{"formula": "bare Co(0001)", "case": "surface Co atom (bonded to H and 9 Co, and to Si of the adsorbate; 0.1 Å above the adsorbate-free surface's top heavy atom) beside the adsorbed product of the step SiH2Cl* → SiH2* + Cl* (earlier: SiH2Cl2 dissociates at its bond to Cl), coverage 1.19 per nm²", "xc": "PBEsol ΔSCF on r2SCAN+rVV10 geometries", "remark": "its lab check passed, but had no case like this; the product may have lower forms; about the mean of a spin-split line", "Co 2p3/2 relative binding energy (substrate line set to zero) [eV]": -0.02}